Simulation summary

With ωB97M-V//r2SCAN+rVV10, we obtain for the SiH3/Si(100) adsorption system, bare p(2×2) substrate with buckled dimers (coverage 0.85 per nm², reacted: split into SiH (on Si) and 2 × H (on Si), 2 Si-H bonds opened) (remark: the same calculation in r2SCAN+rVV10 missed its lab check; other products may be lower) a reactive adsorption energy relative to the gas-phase molecule (negative = exothermic) of -3.70 eV.
With HSE06-D3//r2SCAN+rVV10, we obtain for B2H6 adsorbed on hydroxylated m-HfO2(-111), 2.3 terminal + 2.3 bridging OH nm⁻² (coverage 0.76 per nm², reacted: 1 of its B on 1 O, 2 of its H on 1 Hf, rearranged, and in the adsorbate 1 B-H bond opened) (remark: not checked against measurements; other products may be lower) a reactive adsorption energy relative to the gas-phase molecule (negative = exothermic) of -1.30 eV.
Calculations on SiMe3Cl adsorbed on hydroxylated wurtzite ZnO(10-10), with 3.0 terminal OH, 3.0 bridging OH and 3.0 H2O per nm² (coverage 0.75 per nm², reacted: split into SiC3H10O (with OH from the surface, unbound) and Cl (on Zn), 1 Si-Cl bond opened) with RPBE-D3//r2SCAN+rVV10 (remark: not checked against measurements; other products may be lower) yield a reactive adsorption energy relative to the gas-phase molecule (negative = exothermic) of -1.15 eV.
Calculations on the GeCl4/Ge(100) adsorption system, bare p(2×2) substrate with buckled dimers (coverage 0.78 per nm², reacted: split into GeCl2 (on Ge) and 2 × Cl (on Ge), 2 Ge-Cl bonds opened) with HSE06-D3//r2SCAN+rVV10 (remark: the same calculation in r2SCAN+rVV10 missed its lab check; other products may be lower) yield a reactive adsorption energy relative to the gas-phase molecule (negative = exothermic) of -3.26 eV.